{"compound": "rhombohedral Cs3PS3", "space_group": "R3m, #160", "system": "neutral sulfur monovacancy (V_S), 28-atom simulation cell", "method": "PBEsol", "remark": "doubtful", "calculated widest band gap in the vicinity of the Fermi level [eV]": 1.124}
{"compound": "monoclinic Mo3S10Ti2", "space_group": "Cm, #8", "system": "atomically thin sheet, 1 ML", "method": "r2SCAN", "valence band maximum below the vacuum level [eV]": 6.27}
{"compound": "rhombohedral As3Ga3InP", "space_group": "R3m, #160", "system": "cadmium substituting for indium (Cd_In), site fraction 1/4", "method": "PBEsol", "substitutional energy [eV]": 0.51}
{"compound": "tetragonal AsCuFPb", "space_group": "P4/nmm, #129", "method": "MS-PBEl", "density of states within about 0.4 eV of the Fermi energy [states/eV per atom]": 0.321}
{"compound": "Ca2Cu4Zn3Al", "space_group": "P-4m2", "system": "Ga substituting for Al, 1 in 4", "method": "PBEsol", "density of states within about 0.4 eV of the Fermi energy [states/eV per atom]": 0.449}
{"compound": "triclinic Ag13In2", "space_group": "P-1, #2", "method": "HSE06", "density of states within about 0.4 eV of the Fermi energy [states/eV per atom]": 0.239}
{"compound": "rhombohedral NiRu3Sc2", "space_group": "R-3m, #166", "method": "PBEsol+DMFT", "largest paramagnetic-state d-shell local moment at long times [Bohr magnetons]": 0.135, "largest instantaneous d-shell magnetic moment [Bohr magnetons]": 1.530, "quasiparticle mass renormalization": 1.196}
{"compound": "cubic Al2CuPd(1 1 0) slab", "space_group": "Fm-3m, #225", "system": "12.7 Å thick film", "method": "HSE06", "work function [eV]": 4.81}
{"compound": "cubic CmAs(0 0 1) slab", "space_group": "Fm-3m, #225", "system": "5.8 Å thick film", "method": "PBEsol", "net magnetic moment μ [Bohr magnetons per atom]": 3.49}
{"compound": "monoclinic Cu2MgS3SeSi", "space_group": "Cm, #8", "method": "HSE06", "calculated energy band gap [eV]": 2.72}
{"compound": "rhombohedral Ag2Cl6Rh", "space_group": "R-3, #148", "system": "neutral antisite rhodium on the silver sublattice (Rh_Ag), 36-atom supercell, referenced to the pure elements", "method": "PBEsol", "remark": "doubtful: it includes the strain energy of another functional's geometry", "formation enthalpy [eV]": -0.71}
{"compound": "tetragonal MoO6Sc2", "space_group": "P42/mnm, #136", "system": "neutral antisite scandium on the molybdenum sublattice (Sc_Mo), 36-atom simulation cell", "method": "DD-r2SCANH", "calculated widest band gap in the vicinity of the Fermi level [eV]": 1.728, "calculated energy of the lowest unoccupied state relative to the highest occupied state [eV]": 0.442, "total spin magnetic moment of the cell [Bohr magnetons]": 3, "maximum local spin moment [Bohr magnetons]": 0.683}
{"compound": "orthorhombic PdV4(1 0 0) slab", "space_group": "Fmmm, #69", "system": "6.1 Å thick film", "method": "PBEsol", "calculated energy band gap [eV]": 0.00}
{"compound": "monoclinic HfS4Se2SnTi", "space_group": "Cm, #8", "method": "GAM", "remark": "doubtful: it includes the strain energy of another functional's geometry", "HfTiSnS6–HfTiSnSe6 mixing energy (Cm endmembers as reference) [meV atom⁻¹]": -25.24}
{"compound": "rhombohedral C4MoNTi4", "space_group": "R-3m, #166", "system": "neutral native nitrogen interstitial (N_i), 40-atom simulation cell", "method": "PBEsol", "density of states within about 0.4 eV of the Fermi energy [states/eV per atom]": 0.297}
{"compound": "trigonal C3Si2Ti", "space_group": "P3m1, #156", "method": "PET-MAD-S 1.6+D3(BJ) (machine-learned potential)", "formation energy [eV atom⁻¹]": -0.27}
{"compound": "triclinic Nb5S2", "space_group": "P-1, #2", "method": "r2SCAN", "a [Å]": 5.571, "b-axis length [Å]": 5.973, "unit cell dimension c [Å]": 7.475}
{"compound": "monoclinic YZn9Zr2", "space_group": "C2/m, #12", "system": "niobium substituting for zirconium (Nb_Zr), site fraction 1/6", "method": "BLYP", "density of states within about 0.4 eV of the Fermi energy [states/eV per atom]": 0.662}
{"compound": "Sn2GeSi5", "space_group": "P3m1", "system": "Ga substituting for Ge (site 2 of 2), 1 in 6", "method": "HSE06", "remark": "doubtful: it includes the strain energy of another functional's geometry", "substitutional energy [eV]": 0.28}
{"compound": "rhombohedral AuFePt2(11-20) slab", "space_group": "R-3m, #166", "system": "6.9 Å thick film", "method": "PET-OMat-S (machine-learned potential)", "surface energy per unit area [J m⁻²]": 1.73}
{"compound": "Ce2Ni2Sn", "space_group": "Immm", "system": "(010) surface, 8.6 Å film", "method": "PBEsol", "net magnetic moment μ [Bohr magnetons per atom]": 0.17}
{"compound": "monoclinic BiKO2(1 0 0) slab", "space_group": "C2/c, #15", "system": "6.4 Å thick film", "method": "HSE06", "mean nearest-neighbour (NN) spacing [Å]": 2.187, "slab thickness between the outermost nuclei [Å]": 5.055, "shortest interatomic distance [Å]": 2.054}
{"compound": "triclinic SbSc5Te5", "space_group": "P-1, #2", "system": "neutral tellurium monovacancy (V_Te) (site 3 of 3), 33-atom simulation cell", "method": "HISS", "density of states within about 0.4 eV of the Fermi energy [states/eV per atom]": 0.356}
{"compound": "orthorhombic CuFrO2(1 0 0) slab", "space_group": "Cmcm, #63", "system": "8.2 Å thick film", "method": "HSE06", "surface energy per unit area [J m⁻²]": 0.18}